At the DFT (r2SCAN) level, an O atom (bonded to 4 In; 3.55 Å from the defect) at an O vacancy holding one H (charge +1; as H on metal; the missing O was bonded to 3 In; nearest metals In at 2.0 Å, In at 2.2 Å, In at 2.5 Å, In at 3.2 Å and In at 3.7 Å) in In<sub>2</sub>O<sub>3</sub> with an amorphous structure (remark: such values missed their lab check; a learned potential made the glass) shows a ¹⁷O quadrupole coupling C_Q (eQV_zz/h) of 2.42 MHz and a quadrupolar asymmetry of 0.62.
At the ωB97X-D3(BJ) level, the homogeneous gas reaction in which Ni(CO)<sub>3</sub> oxidatively adds H<sub>2</sub>O to afford NiH(OH)(CO)<sub>3</sub> shows a distance in the product between the formerly bonded O and H atoms of 3.34 Å, a BO_Mayer(O–H) of the broken bond in the product of 0.06, a new Ni–O bond length in the product of 1.88 Å, a Ni–O Mayer bond order in the product (new bond) of 0.82, a new Ni–H bond length in the product of 1.46 Å and a Ni–H Mayer bond order in the product (new bond) of 0.78.
At the B2GP-PLYP-D3(BJ)//ωB97X-D3(BJ) level, gaseous VCl3(NMe2) (name: trichloro(dimethylamido)vanadium) (remark: not checked against measurements; spin-contaminated) shows a vertical IP of 8.17 eV, a VEA of 2.87 eV and an adiabatic EA of 3.41 eV.
According to DFT (r2SCAN), the nitrogen-on-oxygen substitutional defect in amorphous indium-gallium-zinc oxide (In:Ga:Zn molar ratio of 1:4:1) (on a fourfold-coordinated O site with Ga (1.85, 1.90, 2.13 Å) and Zn (2.20 Å) neighbors in the pristine host) (remark: a learned potential made the glass; not checked against measurements, and a related check on crystals missed; a single hole may be bound too weakly; one site in one model; includes a lasting rearrangement of the glass) has an effective correlation energy U of -0.21 eV.